When VNbO4 (Cmmm) (+3% biaxial strain in the (010) plane) is calculated with CHGNet 0.3.0 (machine-learned potential), the ΔE vs. the undeformed cell is 23.33 meV per atom and the mean in-plane stress σ∥ (positive = tensile) is 10.56 GPa.